DFT results

PET-OMat-S (machine-learned potential) predicts that Zr2IrCo3Si4 [P-4m2] has an isotropic shear modulus μ (Hill approximation) of 77.84 GPa, a Young's modulus (Voigt–Reuss–Hill average) of 204.8 GPa, an elastic stiffness coefficient c11 of 280.4 GPa, an elastic stiffness coefficient c12 of 130.8 GPa, an elastic stiffness coefficient c13 of 139.2 GPa and an elastic stiffness coefficient c33 of 286.1 GPa.

MACE-MPA-0 (machine-learned potential) gives SrPtGa6 [#123] an isotropic shear modulus μ (Hill approximation) of 28.56 GPa, a Young's modulus (Voigt–Reuss–Hill average) of 74.39 GPa, an elastic stiffness coefficient c11 of 99.88 GPa, an elastic stiffness coefficient c12 of 34.95 GPa, an elastic stiffness coefficient c13 of 47.99 GPa and an elastic stiffness coefficient c33 of 104.8 GPa.

DFT-PBEsol predicts that VAs [#109] has an isotropic shear modulus μ (Hill approximation) of 96.37 GPa, a Young's modulus (Voigt–Reuss–Hill average) of 242.2 GPa, an elastic stiffness coefficient c11 of 270.2 GPa, an elastic stiffness coefficient c12 of 153.7 GPa, an elastic stiffness coefficient c13 of 108.6 GPa and an elastic stiffness coefficient c33 of 226.8 GPa.

MACE-MPA-0 (machine-learned potential) gives MnRh5Ag2 [I4/mmm] (remark: not the ground state) an isotropic shear modulus μ (Hill approximation) of 69.30 GPa, a Young's modulus (Voigt–Reuss–Hill average) of 181.7 GPa, an elastic stiffness coefficient c11 of 225.5 GPa, an elastic stiffness coefficient c12 of 145.1 GPa, an elastic stiffness coefficient c13 of 119.9 GPa and an elastic stiffness coefficient c33 of 220.2 GPa.

PET-OMat-S (machine-learned potential) gives Fe5BGe2 [#140] an isotropic shear modulus μ (Hill approximation) of 61.68 GPa, a Young's modulus (Voigt–Reuss–Hill average) of 159.5 GPa, an elastic stiffness coefficient c11 of 237.7 GPa, an elastic stiffness coefficient c12 of 114.1 GPa, an elastic stiffness coefficient c13 of 59.56 GPa and an elastic stiffness coefficient c33 of 221.4 GPa.

EAM (force field) gives Co5Pd [#164] an isotropic shear modulus μ (Hill approximation) of 58.84 GPa, a Young's modulus (Voigt–Reuss–Hill average) of 159.0 GPa, an elastic stiffness coefficient c11 of 275.5 GPa, an elastic stiffness coefficient c12 of 135.8 GPa, an elastic stiffness coefficient c13 of 118.8 GPa and an elastic stiffness coefficient c33 of 304.4 GPa.

PET-OMat-S (machine-learned potential) predicts that AgZn2ScSe4 [#6] has an isotropic shear modulus μ (Hill approximation) of 14.39 GPa, a Young's modulus (Voigt–Reuss–Hill average) of 39.27 GPa, a Voigt-Reuss-Hill Poisson ratio ν_VRH of 0.365, a polycrystalline longitudinal sound velocity of 3.749 km s⁻¹, a transverse sound velocity vt of the polycrystalline aggregate of 1.730 km s⁻¹ and an elastic Debye temperature θD of 196.1 K.

EAM (force field) predicts that Ti3MoCu4 [R-3m] has an isotropic shear modulus μ (Hill approximation) of 46.12 GPa, a Young's modulus (Voigt–Reuss–Hill average) of 123.7 GPa, an elastic stiffness coefficient c11 of 223.6 GPa, an elastic stiffness coefficient c12 of 96.03 GPa, an elastic stiffness coefficient c13 of 70.60 GPa and an elastic stiffness coefficient c33 of 246.3 GPa.